When kuksite (Pb3Zn3(TeO6)(PO4)2) is calculated with r2SCAN shifted to the HSE06 gap, the refractive index at long wavelengths is 1.90, the electronic permittivity is 3.62, the refractive index at 589 nm is 1.94, the birefringence at long wavelengths is 0.006, the birefringence at 589 nm is 0.006 and the Abbe number is 36. Experimentally, Pb3Zn3(TeO6)(PO4)2 (kuksite, Cmmm) has a refractive index of 1.971 (at 589 nm, least principal value).
When Mo2Zn2Al7 (C2/m) is calculated with DFT (r2SCAN), the plasma frequency is 3.27 eV, the rms Fermi velocity is 4.07 ×10⁵ m/s, the resistivity times mean free path is 21.7 ×10⁻¹⁶ Ω m², the lowest plasma frequency is 2.39 eV, the highest plasma frequency is 4.02 eV and the resistivity times mean free path along best axis is 15.3 ×10⁻¹⁶ Ω m².
When GdLuCu2O2S2 (P4mm) is calculated with DFT (r2SCAN), the electrons per atom (filled shells, Gd 5d) is 1.3, the band centre from the valence band top (filled shells, Gd 5d) is -4.30 eV, the electrons per atom (filled shells, Gd 4f) is 7.1, the band centre from the valence band top (filled shells, Gd 4f) is -4.32 eV, the electrons per atom (filled shells, Lu 5d) is 1.3 and the band centre from the valence band top (filled shells, Lu 5d) is -4.34 eV.
We ran r2SCAN+rVV10 on C10H9O3N2Cl·H2O (P1) and found that its mean Bader basin volume (C) is 9.0 Å³, its mean Bader basin volume (H) is 4.8 Å³, its mean Bader basin volume (O) is 16.7 Å³, its mean Bader basin volume (N) is 12.1 Å³ and its mean Bader basin volume (Cl) is 28.5 Å³.
When MgV4O8 (C2) is calculated with hybrid DFT (HSE06), the sizes of the largest moments within atomic spheres (V) is 1.44 μB.
When Rh2IrGa4 (Cmmm) is calculated with DFT (r2SCAN), the elastic constant (C11) is 300 GPa, the elastic constant (C12) is 139 GPa, the elastic constant (C13) is 130 GPa, the elastic constant (C22) is 312 GPa, the elastic constant (C23) is 110 GPa and the elastic constant (C33) is 292 GPa.
We ran DFT (r2SCAN) on Sc4ZnSnN2 (P-6m2) and found that its reflectance (450 nm) is 38 %, its reflectance (550 nm) is 46 %, its reflectance (633 nm) is 55 % and its reflectance (650 nm) is 55 %.
When SrRh2O4 (Pnma) is calculated with DFT (r2SCAN), the bulk modulus is 191 GPa.
When Sc6PdSn2 (P-62m) is calculated with DFT (r2SCAN), the wavelength (dip in reflectance) is 620 nm and the reflectance (dip in reflectance) is 38 %.
We ran r2SCAN+U+rVV10 on TlMoHBr6 (C2) and found that its net moment is 0.00 μB per atom.
We ran r2SCAN+rVV10 on Cs2SnIBr5 (I4mm) and found that its hole mass (in the ab plane) is 2.1 m_e and its hole mass (along c) is 0.83 m_e.
When UNBr (R-3m) is calculated with r2SCAN+rVV10, the theoretical band gap is 0.00 eV.
We ran r2SCAN+U+rVV10 on InCrSn2Cl8 (P-1) and found that its electron density of states mass is 2.8 m_e, its effective density of conduction states at 300 K is 1.1e+20 per cm³, its distance to the next conduction band of its spin is 0.08 eV, its distance to the conduction bottom of the other spin is 1.05 eV, its hole mass is 1.9 m_e and its hole density of states mass is 6.2 m_e.
We ran DFT (r2SCAN) on Rb2TiOs3O12 (C2) and found that its energy above hull is 29 meV/atom, its cohesive energy is 5.25 eV/atom, its density is 6.25 g/cm³ and its formation energy with spin-orbit coupling is -1.666 eV/atom.
We ran DFT (r2SCAN) on Zr3Ti2Si3 (P63/mcm) and found that its bulk modulus is 139 GPa.
We ran r2SCAN+U on BaMgNiF7 (P21/c) and found that its electron density of states mass is 5.2 m_e, its effective density of conduction states at 300 K is 2.9e+20 per cm³, its distance to the next conduction band of its spin is 0.00 eV, its distance to the conduction bottom of the other spin is 1.48 eV, its hole mass is 10 m_e and its hole density of states mass is 9.1 m_e.
When Sc2RhCuGa4 (Amm2) is calculated with DFT (r2SCAN), the permittivity at 633 nm (ε1) is -1.2 and the permittivity at 633 nm (ε2) is 22.
When Er5Tl3 (I4/mcm) is calculated with DFT (r2SCAN), the resistivity times mean free path along worst axis is 83.8 ×10⁻¹⁶ Ω m².
When Sc4MgZn5 (P4/mmm) is calculated with DFT (r2SCAN), the reflectance (450 nm) is 50 %, the reflectance (550 nm) is 53 %, the reflectance (633 nm) is 56 % and the reflectance (650 nm) is 56 %.
When Pt2Ga (P63/mmc) is calculated with DFT (r2SCAN), the theoretical band gap with spin-orbit coupling is 0.00 eV.
When BaCaWF7 (P21/c) is calculated with r2SCAN+U shifted to the HSE06 gap, the onset of direct absorption at 1 per μm is 5.41 eV, the theoretical onset above band gap is 1.61 eV, the onset of direct absorption at 10 per μm is 8.28 eV, the direct absorption at 589 nm is 0.00 per μm and the efficiency of an ideal solar cell 0.5 μm thick by direct absorption is 0.0 %.
When Y6Ag5Bi (Immm) is calculated with DFT (r2SCAN), the interband ε2 (3 eV) is 9.6 and the interband ε2 (5 eV) is 5.1.
When Sr2Cu3InGa4 (P-4m2) is calculated with DFT (r2SCAN), the interband ε2 (0.5 eV) is 87, the interband ε2 (0.75 eV) is 40, the interband ε2 (1 eV) is 27, the interband ε2 (1.25 eV) is 19, the interband ε2 (1.5 eV) is 19 and the interband ε2 (2 eV) is 14.
When BaYbCdSbP (Cmc21) is calculated with r2SCAN+rVV10, the nearest neighbours (Cd–P) is 2.73 Å, the nearest neighbours (Cd–Sb) is 2.79 Å, the nearest neighbours (Yb–P) is 2.97 Å and the nearest neighbours (Ba–P) is 3.37 Å.